Computed values

With optPBE-vdW, we obtain for Co2LiGe (Fm-3m) a ΔH$_f$ of -0.22 eV per atom. With PBEsol, we obtain for MgZrNi$_4$ (#216) a ΔH$_f$ of -0.43 eV per atom. Calculations on SrNiPdGaSi (#129) (superlattice, 1/1 stacking) with optB88-vdW (remark: doubtful: it includes the strain energy of another functional's geometry) yield a ΔH$_f$ of -0.66 eV per atom. Calculations on Ni$_2$Al$_3$ (#139) with HSE06 yield a ΔH$_f$ of -0.58 eV per atom. Experimentally, Ni2Al3 (P-3m1) has a formation enthalpy of -67.5 kcal/mol (298 K). With PET-OMat-S (machine-learned potential), we obtain for Ti$_4$CrWAl$_2$Ga$_2$ (#10) (superlattice, 2/2 stacking) a ΔH$_f$ of -0.20 eV per atom. With PBEsol, we obtain for Hf$_2$RuRh (#123) (superlattice, 3/3 stacking) a ΔH$_f$ of -0.79 eV per atom. Calculations on TiW$_2$N (#129) with PBEsol yield a ΔH$_f$ of -0.82 eV per atom. Calculations on CrB-type TiB with PBEsol yield a ΔH$_f$ of -0.88 eV per atom. As measured, TiB (Pnma) has a formation enthalpy of -160 kJ/mol, or -0.829 eV/atom (298 K).